Calculated properties

## monoclinic HfNb₂TaC₄ (P2/m)
DFT (PBEsol) results
B0: 308 GPa

## monoclinic RbAgAu₂Se₂ (C2/m)
DFT (PBEsol) results
B0: 15 GPa

## Ir2InCd (P4/mmm)
HSE06 hybrid DFT results
B0: 189 GPa

## orthorhombic TaTiMn (Imma)
PET-OMat-S (machine-learned potential) results
B0: 204 GPa

## hexagonal Ba₂ZnCuP₂ (P-6m2)
PET-OMat-S (machine-learned potential) results
B0: 53 GPa

## tetragonal CuGa₃P₂S₂ (P-4m2)
MACE-MPA-0 (machine-learned potential) results
B0: 73 GPa

## CaTa2O6 (C2/m)
DFT (PBEsol) results
B0: 104 GPa

## tetragonal NaMg₂InSe₄ (I-42m)
vdW-DF3-opt2 results
B0: 39 GPa

## orthorhombic Sc₂ZrGa (Pmm2)
DFT (PBEsol) results
B0: 78 GPa

## cubic Ag₃Ga (Pm-3m)
r2SCAN meta-GGA results
B0: 98 GPa

## tetragonal BaCaZn (I4mm)
PET-OMAD-S (machine-learned potential) results
B0: 19 GPa

## HfTa2Zr3N6 (P-6m2)
DFT (PBEsol) results
B0: 296 GPa

## tetragonal Ta₂MoSi (P4₂/mmc)
PET-OMAD-S (machine-learned potential) results
B0: 211 GPa

## InGa5Sb4As2 (P1)
DFT (PBEsol) results
B0: 54 GPa

## tetragonal V₄MoC₄ (I4/m)
DFT (PBEsol) results
B0: 275 GPa

## orthorhombic La₂Pt₂Al (Immm)
HSE06 hybrid DFT results
B0: 99 GPa

## rhombohedral NaAlSn₂O₆ (R3)
MACE-MPA-0 (machine-learned potential) results
B0: 145 GPa

## tetragonal RbNa₂BN₂ (I4/mmm)
DFT (PBEsol) results
B0: 45 GPa

## cubic LaAgZn₂ (F-43m)
MACE-MPA-0 (machine-learned potential) results
B0: 60 GPa

## tetragonal TiIr₄Al₃ (I4/mmm)
DFT (PBEsol) results
B0: 247 GPa

## monoclinic Ca₂Ge₂Te₃Se (Pm)
PET-MAD-S 1.6 (machine-learned potential) results
B0: 34 GPa

## orthorhombic Ti₆Nb₃NiPd₂ (Cmmm)
MACE-MPA-0 (machine-learned potential) results
B0: 140 GPa

## ZrSnBr8 (P2)
rVV10 results
B0: 15 GPa

## YGe3 (Pm-3m)
DFT (PBEsol) results
B0: 81 GPa